{"compound": "V₂WTaGe₂", "space_group": "No. 99", "method": "PBEsol+DMFT", "largest long-lived d-shell local moment in the paramagnetic state [μ_B]": 0.146, "highest instantaneous on-site magnetic moment of the d electrons [μ_B]": 1.804, "mass enhancement m*/m": 1.128}
{"compound": "W5NbRh2", "space_group": "P-4m2", "method": "PBEsol+DMFT", "largest long-lived d-shell local moment in the paramagnetic state [μ_B]": 0.096, "highest instantaneous on-site magnetic moment of the d electrons [μ_B]": 1.702, "mass enhancement m*/m": 1.058}
{"compound": "TiTaGe", "space_group": "No. 189", "method": "PBEsol+DMFT", "largest long-lived d-shell local moment in the paramagnetic state [μ_B]": 0.161, "highest instantaneous on-site magnetic moment of the d electrons [μ_B]": 1.617, "mass enhancement m*/m": 1.115}
{"compound": "Ru₂MnHf", "space_group": "No. 123", "method": "PBEsol+DMFT", "largest long-lived d-shell local moment in the paramagnetic state [μ_B]": 3.492, "highest instantaneous on-site magnetic moment of the d electrons [μ_B]": 3.689}
{"compound": "L12-ordered PtFe₃", "method": "PBEsol+DMFT", "largest long-lived d-shell local moment in the paramagnetic state [μ_B]": 2.281, "highest instantaneous on-site magnetic moment of the d electrons [μ_B]": 2.646}
{"compound": "Pt₂Nb₃Ta₃", "space_group": "No. 155", "method": "PBEsol+DMFT", "largest long-lived d-shell local moment in the paramagnetic state [μ_B]": 0.141, "highest instantaneous on-site magnetic moment of the d electrons [μ_B]": 1.732, "mass enhancement m*/m": 1.069}
{"compound": "ZnPdY₂O₆", "space_group": "No. 148", "method": "PBEsol+DMFT", "largest long-lived d-shell local moment in the paramagnetic state [μ_B]": 0.016, "highest instantaneous on-site magnetic moment of the d electrons [μ_B]": 1.103}
{"compound": "Sn₂Mo", "space_group": "No. 140", "method": "PBEsol+DMFT", "largest long-lived d-shell local moment in the paramagnetic state [μ_B]": 0.130, "highest instantaneous on-site magnetic moment of the d electrons [μ_B]": 1.745, "mass enhancement m*/m": 1.118}
{"compound": "Ni2AuPb", "space_group": "Fm-3m", "method": "PBEsol+DMFT", "largest long-lived d-shell local moment in the paramagnetic state [μ_B]": 0.089, "highest instantaneous on-site magnetic moment of the d electrons [μ_B]": 0.955, "mass enhancement m*/m": 1.474}
{"compound": "Fe2Pd", "space_group": "Cmmm", "method": "PBEsol+DMFT", "largest long-lived d-shell local moment in the paramagnetic state [μ_B]": 2.427, "highest instantaneous on-site magnetic moment of the d electrons [μ_B]": 2.701}
{"compound": "Ti2InC", "space_group": "P63/mmc", "method": "PBEsol+DMFT", "largest long-lived d-shell local moment in the paramagnetic state [μ_B]": 0.069, "highest instantaneous on-site magnetic moment of the d electrons [μ_B]": 1.557, "mass enhancement m*/m": 1.112}
{"compound": "CuPtNb₂", "space_group": "No. 12", "method": "PBEsol+DMFT", "largest long-lived d-shell local moment in the paramagnetic state [μ_B]": 0.081, "highest instantaneous on-site magnetic moment of the d electrons [μ_B]": 1.736, "mass enhancement m*/m": 1.086}
{"compound": "Nb2C", "space_group": "P-3m1", "method": "PBEsol+DMFT", "largest long-lived d-shell local moment in the paramagnetic state [μ_B]": 0.076, "highest instantaneous on-site magnetic moment of the d electrons [μ_B]": 1.683, "mass enhancement m*/m": 1.077}
{"compound": "YFe2Ga2C", "space_group": "P4/mmm", "method": "PBEsol+DMFT", "largest long-lived d-shell local moment in the paramagnetic state [μ_B]": 0.431, "highest instantaneous on-site magnetic moment of the d electrons [μ_B]": 1.785, "mass enhancement m*/m": 1.416}
{"compound": "InNi2Si2", "space_group": "I4/mmm", "method": "PBEsol+DMFT", "largest long-lived d-shell local moment in the paramagnetic state [μ_B]": 0.041, "highest instantaneous on-site magnetic moment of the d electrons [μ_B]": 0.979, "mass enhancement m*/m": 1.131}
{"compound": "TiNaKRbOF₅", "space_group": "No. 44", "method": "PBEsol+DMFT", "largest long-lived d-shell local moment in the paramagnetic state [μ_B]": 0.000, "highest instantaneous on-site magnetic moment of the d electrons [μ_B]": 1.107}
{"compound": "RhCuZr₄", "space_group": "No. 123", "method": "PBEsol+DMFT", "largest long-lived d-shell local moment in the paramagnetic state [μ_B]": 0.083, "highest instantaneous on-site magnetic moment of the d electrons [μ_B]": 1.225, "mass enhancement m*/m": 1.030}
{"compound": "Ni3In2Ge", "space_group": "P6/mmm", "method": "PBEsol+DMFT", "largest long-lived d-shell local moment in the paramagnetic state [μ_B]": 0.070, "highest instantaneous on-site magnetic moment of the d electrons [μ_B]": 0.996, "mass enhancement m*/m": 1.310}
{"compound": "Cu3Au-type Pt₃V", "system": "uniaxial strain ε = -1.5% along [001]", "method": "PBEsol+DMFT", "largest long-lived d-shell local moment in the paramagnetic state [μ_B]": 1.349, "highest instantaneous on-site magnetic moment of the d electrons [μ_B]": 2.210, "mass enhancement m*/m": 2.091}
{"compound": "Mn2B", "space_group": "I4/mcm", "system": "at 8 GPa", "method": "PBEsol+DMFT", "largest long-lived d-shell local moment in the paramagnetic state [μ_B]": 0.302, "highest instantaneous on-site magnetic moment of the d electrons [μ_B]": 1.956, "mass enhancement m*/m": 1.433}
{"compound": "Pd2AuIn", "space_group": "P4/mmm", "method": "PBEsol+DMFT", "largest long-lived d-shell local moment in the paramagnetic state [μ_B]": 0.000, "highest instantaneous on-site magnetic moment of the d electrons [μ_B]": 0.666, "mass enhancement m*/m": 1.015}
{"compound": "L12 Pd3Au", "space_group": "Pm-3m", "method": "PBEsol+DMFT", "largest long-lived d-shell local moment in the paramagnetic state [μ_B]": 0.109, "highest instantaneous on-site magnetic moment of the d electrons [μ_B]": 0.698, "mass enhancement m*/m": 1.206}
{"compound": "TiSHBr", "space_group": "No. 160", "method": "PBEsol+DMFT", "largest long-lived d-shell local moment in the paramagnetic state [μ_B]": 0.043, "highest instantaneous on-site magnetic moment of the d electrons [μ_B]": 1.506}
{"compound": "NbVW2", "space_group": "P4/mmm", "method": "PBEsol+DMFT", "largest long-lived d-shell local moment in the paramagnetic state [μ_B]": 0.071, "highest instantaneous on-site magnetic moment of the d electrons [μ_B]": 1.780, "mass enhancement m*/m": 1.075}